Computed values

rev-vdW-DF2 predicts that 6L MoS₂ (AbA BcB AbA BcB CaC AbA) (stacking notation starts at the bottom, capitals mark anions) (remark: not checked against measurements) has an electrostatic potential offset of layer 2 relative to layer 1 (averaged over each layer's atoms, layers labelled from the bottom) of -51.4 mV, an electrostatic potential offset of layer 3 relative to layer 2 (averaged over each layer's atoms, layers labelled from the bottom) of 60.6 mV, an electrostatic potential offset of layer 4 relative to layer 3 (averaged over each layer's atoms, layers labelled from the bottom) of -62.2 mV, an electrostatic potential offset of layer 5 relative to layer 4 (averaged over each layer's atoms, layers labelled from the bottom) of -63.4 mV and an electrostatic potential offset of layer 6 relative to layer 5 (averaged over each layer's atoms, layers labelled from the bottom) of -71.6 mV.

HSE06 on r2SCAN+rVV10 geometries gives a 4-layer stack of GaSe in AbbA BccB CbbC BaaB stacking (sites lettered from the bottom, anions in capitals) (remark: not checked against measurements) an electrostatic potential offset of layer 2 relative to layer 1 (averaged over each layer's atoms, layers labelled from the bottom) of -7.6 mV, an electrostatic potential offset of layer 3 relative to layer 2 (averaged over each layer's atoms, layers labelled from the bottom) of 0.4 mV and an electrostatic potential offset of layer 4 relative to layer 3 (averaged over each layer's atoms, layers labelled from the bottom) of -23.6 mV.